Calculated properties

When a pair made of Cd replacing Ga and Mn replacing Ga in hexagonal GaN (charge 0, spin 3/2, about Cs symmetry, nucleus: Ga with 4 N at 1.93 to 1.96 Å, 3.21 Å from the atom with the most spin, mean of 2 alike) is calculated with HSE06 (remark: the isotropic part lacks core polarization), the ⁶⁹Ga isotropic hyperfine coupling is 30.8 MHz and the Ga-69 dipolar hyperfine constant A<sub>dip</sub> (A∥ = A<sub>iso</sub> + 2A_dip) is 1.77 MHz.

We ran PBEsol on HSE06 geometries on Se on O's site in beta-Ga2O3 (C2/m) (charge +1, spin 1/2, on the O site with 3 Ga at a mean 1.91 Å, about C1 symmetry, nucleus: Ga with 5 O at 1.91 to 2.07 Å and 1 Se at 2.51 Å, 2.51 Å from the atom with the most spin) (remark: this charge is never the stable one; the isotropic part lacks core polarization) and found that its ⁶⁹Ga isotropic hyperfine coupling is 52.6 MHz and its Ga-69 dipolar hyperfine constant A<sub>dip</sub> (A∥ = A<sub>iso</sub> + 2A_dip) is 10.2 MHz.

When Ga on As's site next to Te on As's site in zinc-blende GaAs (F-43m) (charge 0, spin 1/2, about Cs symmetry, nucleus: Ga with 4 Ga at 2.38 to 2.56 Å, part of the defect and with the most spin) is calculated with PBEsol on HSE06 geometries (remark: the isotropic part lacks core polarization), the ⁶⁹Ga isotropic hyperfine coupling is -3.62 MHz and the Ga-69 dipolar hyperfine constant A<sub>dip</sub> (A∥ = A<sub>iso</sub> + 2A_dip) is 58.4 MHz.